compound	symmetry	case	functional	remark	surface energy [J/m2]
(001)-oriented Nb6Mo5Cu surface	Immm	20.2 Å thick	BEEF-vdW	doubtful: it includes the strain energy of another functional's geometry	2.74